DFT results

crystal & space group & case & method & remark & result \\
\hline
non-crystalline In–Ga–Zn oxide with [In]:[Ga]:[Zn] = 2:1:2 & - & O atom (bonded to 1 In and 3 Zn; 3.69 Å from the defect) at interstitial H (charge -1; as a hydroxyl; nearest metals Zn at 2.4 Å, In at 2.5 Å, Zn at 2.7 Å, Zn at 2.7 Å and In at 2.9 Å) & HSE06 on r²SCAN geometries & such values missed their lab check; a learned potential made the glass; metals trap two of the electrons, and in HSE06 such forms are almost never as stable as charge +1; includes a lasting rearrangement of the glass & C_Q(¹⁷O) -2.47 MHz \\
bare Ru(0001) versus methylated amorphous SiO2 (a model of SiOCH), with 2.8 Si-CH3 and 1.4 OH per nm² & - & initial uptake of bis(ethylcyclopentadienyl)ruthenium after the inhibitor hexafluoroacetylacetone (enol) (100 Pa; a full layer wherever it stays), precursor at 10 Pa & transition-state theory on optB88-vdW//r²SCAN+rVV10 (no better than guessing on published processes) & r2SCAN+rVV10 missed its lab check on sticking probabilities; first steps on ideal surfaces, not a film's selectivity; one patch of a glass that a learned potential made; the slab may have a lower form; this approach missed its lab check on selectivity; uptake on Ru(0001) is rough; uptake on SiOCH may be too high & log10 of the ratio of the uptake rate on Ru(0001) to that on SiOCH at 250 °C 10.4; log10 of the ratio of the uptake rate on Ru(0001) to that on SiOCH at 350 °C 7.9 \\
2×1-reconstructed Si(001), otherwise Br-terminated & - & reaction PH3(g) → PH2* + H* (dissociative adsorption) at the two atoms of one dimer (bare Si and bare Si), A = 2.36 nm² per surface cell & r²SCAN+rVV10 & - & d(P–Si) at the TS (bond formed) 2.28 Å; d(H–Si) at the TS (bond formed) 2.05 Å; d(P–H) at the TS (bond cleaved) 1.57 Å; lower bound on the TS imaginary frequency 909 cm^-1 \\
CuAl$_{2}$ & I4/mcm, tetragonal & Cu-rich by 0.2 at.% & RPBE + dilute-defect thermodynamics & the same calculation in r2SCAN missed its lab check on diffusion in compounds; a lower path may exist & effective activation energy for diffusion along c via the Cu antisite-vacancy pair at 300 °C (formation + migration) 1.41 eV \\
a-Al$_{2}$O$_{3}$ with an OH site density of 7.2 sites/nm² & - & bis(tert-butylimido)bis(dimethylamido)molybdenum adsorbed on a full inhibitor layer of (dimethylamino)trimethylsilane (bound by SiMe3(NMe2) + H* → SiC3H9* + C2H7N; 2.7 per nm²), cell footprint 1.11 nm², gas pressure set to 10 Pa & transition-state theory on r²SCAN+rVV10 & not checked against measurements; crowded by its periodic images; one patch of a glass that a learned potential made; the slab has a lower form; with estimated vibrations & log10 θ$_{eq}$ of the intact molecule at 250 °C, neglecting reactions -8.2 \\
monoclinic (P21/c) HfO2 with Y on 6.25% of the cation sites, Sc on 6.25% of the cation sites and compensating vacancies on 3.12% of the O sites & - & stress-free, one quasi-random Hf28Y2Sc2O62 cell & HSE06 on r²SCAN+rVV10 geometries & not checked against measurements & energy referenced to the polar Pca21 structure -61.6 meV per formula unit \\
aqueous cleavage of the Si-C bond of Si(OH)3-CH2Cl (a cluster model of a low-k film, as made or after a plasma) by water & - & in neat water with 3 additional explicit waters, associative route & DLPNO-CCSD(T)/CBS//B3LYP-D4 plus ωB97M-V/SMD solvation & this method missed its lab check & Gibbs energy of activation at 25 °C taken as the largest increase from the reactants or any preceding minimum 180.3 kJ mol⁻¹; per-bond log10 TST rate (rate in s⁻¹) in water alone at T = 25 °C -18.8 \\
anatase TiO2 & I41/amd & interstitial H next to interstitial H, charge +2, C2h symmetry & RPBE at r²SCAN's lattice & - & length of the 2nd shortest H–O bond at the defect center 0.981 Å; hydrogen–acceptor distance d(H···O) for the other of the defect's two H atoms and the nearest acceptor it points towards 2.162 Å; shortest H–O bond length at the defect 0.981 Å; r(H···O) (one H of the defect's pair, nearest acceptor it faces) 2.162 Å \\